Calculated properties

crystal  space group  case  method  remark  result
cubic Y2O3  -  Al at the Y position next to Zr at the Y position (Al_Y–Zr_Y), charge -1, on the Y site with 6 O at 2.25 to 2.33 Å, atom: O with 1 Al at 1.86 Å, 1 Zr at 2.23 Å and 2 Y at 2.34 to 2.45 Å, 1.9 Å from the defect  r2SCAN ΔSCF  such values missed their lab check  O 1s core-electron binding energy shift (ΔCEBE) relative to the pristine lattice 0.12 eV; O 1s initial-state CLS vs. defect-free bulk 0.20 eV; core-hole screening component of the oxygen 1s XPS chemical shift vs. the defect-free crystal -0.08 eV
amorphous Ga-Zn oxide (Ga:Zn = 1:1)  -  O atom (neighbours Ga at 1.82 Å (which has 4 O), Ga at 1.93 Å (5 O), Zn at 2.01 Å (4 O); 1.91 Å from the defect) at an O vacancy (charge +2; the missing O was bonded to 2 Ga and 1 Zn; nearest metals Zn at 2.1 Å, Ga at 2.1 Å, Ga at 2.5 Å, Ga at 3.1 Å and Ga at 3.7 Å)  LAK ΔSCF on r2SCAN geometries  not checked against measurements; a learned potential made the glass; includes a lasting rearrangement of the glass; without the cell's charged background, about 0.2 eV higher per unit of positive charge  oxygen 1s core-level binding energy minus its mean value in the film without defects 0.30 eV
amorphous In-Ga-Zn-O (In:Ga:Zn = 2:3:1)  -  O atom (neighbours Ga at 1.85 Å (which has 5 O), In at 2.09 Å (4 O), In at 2.12 Å (6 O); 3.87 Å from the defect) at interstitial H (charge -1; as H on metal; nearest metals Ga at 1.6 Å, In at 2.0 Å, Zn at 3.0 Å, Ga at 3.1 Å and In at 3.5 Å)  LAK ΔSCF on r2SCAN geometries  not checked against measurements; a learned potential made the glass; usually not the lowest form at this charge; includes a lasting rearrangement of the glass; without the cell's charged background, about 0.2 eV higher per unit of positive charge  oxygen 1s core-level binding energy minus its mean value in the film without defects -0.70 eV
Mo(110)/m-HfO2(010)/Mo(110) stack with 5.6 extra O atoms per nm²  -  O atom (bonded to 3 Hf at 2.09 to 2.16 Å and 1 Ti at 2.32 Å; bonded to the added Ti; 4.3 Å into the monoclinic HfO2(010) from the electrode's outer plane) at Ti on Hf's site (3.2 Å into the monoclinic HfO2(010) from the electrode's outer plane) in a stack  r2SCAN ΔSCF  atoms' shifts narrowly missed their lab check; one small model of the interface; the shift's zero is unsure by a few tenths of an eV  ΔEB(O 1s) with respect to the mean EB 3 to 5.5 Å from the metal in monoclinic HfO2(010) without the defect -0.21 eV
indium gallium oxide (amorphous, 1 In per 5 Ga)  -  O atom (neighbours Ga at 1.82 Å (which has 4 O), Ga at 1.89 Å (5 O), Ga at 1.89 Å (4 O); 3.89 Å from the defect) at interstitial H (charge -1; as H on metal; nearest metals Ga at 1.6 Å, Ga at 2.3 Å, Ga at 2.4 Å, Ga at 2.9 Å and In at 3.2 Å)  LAK ΔSCF on r2SCAN geometries  not checked against measurements; a learned potential made the glass; usually not the lowest form at this charge; without the cell's charged background, about 0.2 eV higher per unit of positive charge  oxygen 1s core-level binding energy minus its mean value in the film without defects 0.05 eV
gallium zinc oxide (amorphous, 2 Ga per 1 Zn)  -  O atom (neighbours Ga at 1.86 Å (which has 4 O), Ga at 2.03 Å (4 O), Zn at 2.03 Å (5 O), Zn at 2.07 Å (5 O); 3.77 Å from the defect) at an O vacancy with one H 3.6 Å away (charge -1; as H on metal; the missing O was bonded to 2 Ga and 1 Zn; the metals nearest to the vacant site are Ga at 1.5 Å, Ga at 1.6 Å, Zn at 2.1 Å, Ga at 3.2 Å and Ga at 3.2 Å)  LAK ΔSCF on r2SCAN geometries  not checked against measurements; a learned potential made the glass; metals trap two of the electrons; includes a lasting rearrangement of the glass; without the cell's charged background, about 0.2 eV higher per unit of positive charge  oxygen 1s core-level binding energy minus its mean value in the film without defects -0.39 eV
amorphous In-Ga-Zn oxide (In:Ga:Zn = 2:1:1)  -  O atom (neighbours Ga at 1.86 Å (which has 5 O), Ga at 1.88 Å (5 O), Zn at 2.10 Å (4 O), In at 2.14 Å (6 O)), defect-free, quenched sample 8  LAK ΔSCF on r2SCAN geometries  not checked against measurements; a learned potential made the glass  oxygen 1s core-level binding energy minus its mean value in the film without defects 0.89 eV
amorphous In-Zn oxide (In:Zn = 5:1)  -  O atom (neighbours In at 2.10 Å (which has 5 O), In at 2.14 Å (5 O), In at 2.19 Å (5 O); 3.18 Å from the defect) at an O vacancy (charge +2; the missing O was bonded to 3 In; nearest metals In at 2.3 Å, In at 2.5 Å, In at 3.2 Å, In at 3.6 Å and In at 3.7 Å)  r2SCAN ΔSCF  not checked against measurements; a learned potential made the glass; includes a lasting rearrangement of the glass; without the cell's charged background, about 0.2 eV higher per unit of positive charge  oxygen 1s core-level binding energy minus its mean value in the film without defects -0.02 eV
SiO2/4H-SiC structure (polar faces) after nitridation  -  O atom (bonded to 2 Si at 1.59 to 1.70 Å with an angle of 134°; 1.8 Å from the defect's centre; 2.1 Å into the amorphous SiO2 from the interface at the C face (000-1) of 4H-SiC) at an O vacancy (charge +2; 1.5 Å into the amorphous SiO2 from the interface at the C face (000-1) of 4H-SiC) in a stack  r2SCAN ΔSCF on HSE06 geometries  atoms' shifts narrowly missed their lab check; one small model of the interface; a final state kept from drawing electrons into an empty level  O 1s chemical shift relative to the same atom in the absence of the defect 2.09 eV
tetragonal HfSiO4  I41/amd  Bi at the Hf position (Bi_Hf), charge +1, atom: O with 1 Si at 1.65 Å, 1 Bi at 2.14 Å and 1 Hf at 2.26 Å, 2.1 Å from the defect  PBEsol ΔSCF on r2SCAN geometries  such values missed their lab check  O 1s core-electron binding energy shift (ΔCEBE) relative to the pristine lattice 0.49 eV
Al2O3 on 4H-SiC(0001)  -  O atom (bonded to 3 Al at 1.77 to 1.81 Å; 4.1 Å from the defect's centre; 4.4 Å into the amorphous Al2O3 from the interface at the C face (000-1) of 4H-SiC) at an O vacancy (charge +2; 2.1 Å into the amorphous Al2O3 from the interface at the C face (000-1) of 4H-SiC) in a stack  r2SCAN ΔSCF on HSE06 geometries  atoms' shifts narrowly missed their lab check; one small model of the interface; includes a wider rearrangement of the stack  O 1s chemical shift relative to the same atom in the absence of the defect 1.89 eV
monoclinic ZrO2(010) between TiN(001) electrodes with 5.5 more O per nm²  -  O atom (bonded to 3 Zr at 2.02 to 2.12 Å; 3.5 Å from the defect's centre; 4.2 Å into the monoclinic ZrO2(010) from the electrode's outer plane) at interstitial F (2.1 Å into the monoclinic ZrO2(010) from the electrode's outer plane) in a stack  r2SCAN ΔSCF  atoms' shifts narrowly missed their lab check; one small model of the interface; includes a wider rearrangement of the stack  O 1s chemical shift relative to the same atom in the absence of the defect 0.33 eV